First-principles data

| formula | space group | system | method | remark | result |
|---|---|---|---|---|---|
| In2Ga4As5Sb | P3m1, no. 156 | V_In⁰ (next to 4 As), 36-atom cell | r2SCANh | doubtful | net μ_spin per cell 1 μB |
| Al2GeSiO7 | Cm | F substituting for O (site 5 of 5), 14.3% F | BLYP | - | net μ_spin per cell 1 μB |
| ordered Hf0.5Zr0.5O2 | P-4m2, no. 115 | V_Hf⁰, 24-atom cell | GGA-PBE | - | net μ_spin per cell 4.001 μB; max. atomic spin moment m_s 0.577 μB |
| In3GaSe3S | P3m1, no. 156 | Si_Ga, 1 in 4 | r2SCAN+D3(BJ) | doubtful: the moment doesn't fit the electron count, so bands are partly filled on this k-mesh | net μ_spin per cell 0.556 μB; max. atomic spin moment m_s 0.062 μB |
| ordered Ga0.5Al0.5As | R3m, no. 160 | Sn_Ga (site 2 of 2), 25% Sn | GGA-PBEsol | doubtful | net μ_spin per cell 0.224 μB; max. atomic spin moment m_s 0.037 μB |
| Rb2PtI6 (rubidium platinum iodide) | Fm-3m, no. 225 | O_i⁰, 36-atom cell | GGA-PBE | doubtful: the moment doesn't fit the electron count, so bands are partly filled on this k-mesh | net μ_spin per cell 1.873 μB; max. atomic spin moment m_s 1.192 μB |
| CaCd2P2 (calcium cadmium phosphide) | P-3m1, no. 164 | Si_P, 1 in 12 | GGA-PBE | doubtful | net μ_spin per cell 0.009 μB; max. atomic spin moment m_s 0.001 μB |
| Sc2InAl3N6 (scandium indium aluminum nitride) | P31m, no. 157 | C_N (next to 3 Al and 1 In), 1 in 18 | GGA-PBEsol | - | net μ_spin per cell 0.999 μB; max. atomic spin moment m_s 0.247 μB |
| ordered Ge0.5Si0.5C | P-6m2, no. 187 | V_Ge⁰, 36-atom cell | rVV10 | doubtful: the moment doesn't fit the electron count, so bands are partly filled on this k-mesh | net μ_spin per cell 3.662 μB; max. atomic spin moment m_s 0.488 μB |
| Ba2CaWO6 (barium calcium tungsten oxide) | I4/m, no. 87 | K_Ba, 1 in 6 | r²SCAN | - | net μ_spin per cell 1 μB; max. atomic spin moment m_s 0.092 μB |
| NiSb2O4 | P42/mbc, no. 135 | Cu_i⁰, 28-atom cell | PBEsol+U | not the ground state; doubtful: the moment doesn't fit the electron count, so bands are partly filled on this k-mesh | net μ_spin per cell 7.667 μB; max. atomic spin moment m_s 1.793 μB |
| Mg2GeSiO6 | R3, no. 146 | Au_Mg (site 2 of 2), 1 in 8 | GGA-PBE | - | net μ_spin per cell 1 μB; max. atomic spin moment m_s 0.490 μB |
| BeCdHgSe3 (beryllium cadmium mercury selenide) | P3m1, no. 156 | Au_Hg, 1 in 4 | DFT-LDA | doubtful: the moment doesn't fit the electron count, so bands are partly filled on this k-mesh | net μ_spin per cell 0.550 μB; max. atomic spin moment m_s 0.095 μB |
| LiPSe2 | Cc | As substituting for Se (2-fold site), under +2.4% of biaxial strain in the (100) plane (on the ordered crystal's own axes), 1 in 16 | GGA-PBE | - | net μ_spin per cell 0.999 μB; max. atomic spin moment m_s 0.184 μB |
| ScInAl2O6 (scandium indium aluminum oxide) | R3, no. 146 | Sn_Al (site 1 of 2), 1 in 8 | HSE03 | doubtful | net μ_spin per cell 0.000 μB; max. atomic spin moment m_s 0.000 μB |
| GeBi2Sb2S7 | P3m1, no. 156 | H_i⁰, 36-atom cell | r2SCAN+rVV10 | doubtful: the moment doesn't fit the electron count, so bands are partly filled on this k-mesh | net μ_spin per cell 0.625 μB; max. atomic spin moment m_s 0.063 μB |